- Gd₃O (P6₃22, No. 182): r²SCAN net magnetization 6.01 μ_B/atom
- AlCu₂Sc₂ (P4/mbm, No. 127), cell parameters taken from Sc₂Cu₂In: GGA-PBEsol computed VBM–CBM gap 0.00 eV
- Sn₂Cu₂Y (P4/nmm, No. 129), +1% biaxial strain parallel to (001): HSE12s computed VBM–CBM gap 0.00 eV
- AlCuCoRu (P4mm, No. 99): PET-OMat-S (machine-learned potential) elastic tensor component C44 131.0 GPa, VRH Poisson's ratio 0.334
- Zn₂Rh₄TiGe (P4/mmm, No. 123), -1% biaxial strain parallel to (001): HSE volume 13.4 Å³ per atom
- NbSn2S6 (C2/m), on the lattice of VSn2S6: HSE06+D3(BJ) mean density of states in a window of roughly ±0.2 eV centred on E_F 0.158 states/eV per atom
- BiNbO₄ (bismuth niobate) (I4₁/amd, No. 141): HSE (remark: doubtful: it includes the strain energy of another functional's geometry) enthalpy of formation -2.09 eV per atom
- Hg₄MgSTe₄ (I4̄m2, No. 119): r²SCAN (remark: without LO-TO splitting) highest phonon wavenumber at q = 0 (without LO–TO splitting) 271 cm⁻¹
- LiFeHfSnO6 (R3), on the lattice of LiFeHfTiO6: r²SCAN+rVV10 net magnetization 0.50 μ_B/atom
- CrNb₃ (C2/m, No. 12): SevenNet-l3i5 (machine-learned potential) (remark: doubtful: it relaxed to a cell whose proportions differ from the given one's by over 8%; without LO-TO splitting) highest phonon wavenumber at q = 0 (without LO–TO splitting) 232 cm⁻¹
- ZrAl₂ (zirconium dialuminide) (I4₁/amd, No. 141): GGA-PBEsol mean density of states in a window of roughly ±0.4 eV centred on E_F 0.344 states/eV per atom
- ScGe2BiTe5 (P3m1), -2% biaxial strain in the (0001) plane: r²SCAN+rVV10 average electron effective mass 0.46 m0
- CuNpCsS₃ (Cmcm, No. 63), uniaxially strained by +3% along [010]: HISS net magnetization 0.50 μ_B/atom
- Mg3CrO6 (R3): HSE06+BSE median of the optical transition energies 3.831 eV
- NaNCO (R3m, No. 160): GW (G0W0 from r²SCAN) computed smallest direct gap 8.142 eV
- Au₂PtLa (C2/c, No. 15): r²SCAN+rVV10 mean density of states in a window of roughly ±0.2 eV centred on E_F 0.372 states/eV per atom
- Cu₃Au₄Co (P3m1, No. 156): GGA-PBEsol mean density of states in a window of roughly ±0.2 eV centred on E_F 0.556 states/eV per atom, spin polarization near E_F -46.00 %, largest single-site spin moment (m_max) 1.789 μ_B
- Co3PtPd (R3m), spins alternating (11-20) planes: GGA-PBEsol volume 12.4 Å³ per atom
- Ga₃Hf₂Si (Fddd, No. 70): r²SCAN mean density of states in a window of roughly ±0.4 eV centred on E_F 0.594 states/eV per atom
- SnSrBaO₄ (Cmc2₁, No. 36): evGW0@r²SCAN computed smallest direct gap 5.016 eV
- SnPt₄Zr₄GeSi₂ (Pm, No. 6), uniaxially strained by -1.2% along [001]: r²SCAN m_h* (harmonic average over directions) 0.427 m0, strain-induced change in total energy 1.697 meV per atom, σ (uniaxial, tension positive) -2.293 GPa
- cubic perovskite rubidium calcium hydride, +2.4% biaxial strain parallel to (001): TPSS average electron effective mass 0.52 m0
- HgBe₂Se₃ (Cc, No. 9): DFT-LDA (remark: doubtful: it includes the strain energy of another functional's geometry) enthalpy of formation -0.58 eV per atom
- Sn₄S₄SeTe₃ (P3m1, No. 156): r²SCAN-L mean density of states in a window of roughly ±0.4 eV centred on E_F 0.256 states/eV per atom
- CaSrF₄ (P4/mmm, No. 123), -3% biaxial strain parallel to (001): HSE volume 14.4 Å³ per atom
- HfNi2Al5 (I4/mmm), -4.5% biaxial strain in the (001) plane: LDA (VWN) mean density of states in a window of roughly ±0.2 eV centred on E_F 0.263 states/eV per atom
- MnMoCr₂O₈ (Cm, No. 8): r²SCAN volume 11.6 Å³ per atom
- C₁₂H₉NOS₂ (P2₁/c, No. 14): r²SCAN+D3(BJ) (remark: doubtful: the cell isn't fully relaxed) m_h* (harmonic average over directions) 1.934 m0
- ScSH (P6̄m2, No. 187): HSE computed smallest direct gap 1.643 eV
- Sn₆TeSe (Pmm2, No. 25), -1.6% biaxial strain parallel to (010): GGA-PBEsol average in-plane stress (tensile positive) -2.401 GPa
- WTaSi₂ (R3̄m, No. 166): r²SCAN+SOC mean density of states in a window of roughly ±0.2 eV centred on E_F 0.712 states/eV per atom, ⟨v_F⟩ 4.653 10⁵ m/s
- TeP₂O₆F₂ (P3̄, No. 147), +2% biaxial strain parallel to (0001): optPBE-vdW computed VBM–CBM gap 3.56 eV